Computed values

self-trapped holes (a peroxide at charge +2) in amorphous InGaZnO4 (cooled at 3 K/ps), on atoms within a few Å of an O site at the top of the valence band, originally bonded to Ga at 1.82 Å, Zn at 1.98 Å, Zn at 2.02 Å, Zn at 2.11 Å by HSE06 (remark: a learned potential made the glass; not checked against measurements, and a related check on crystals missed; a single hole may be bound too weakly; one site in one model) => (+2/+1) thermodynamic transition level below the conduction band edge 1.33 eV, (+1/0) thermodynamic transition level below the conduction band edge 1.96 eV, (+2/+1) thermodynamic transition level above the valence band edge 1.24 eV, (+1/0) thermodynamic transition level above the valence band edge 0.61 eV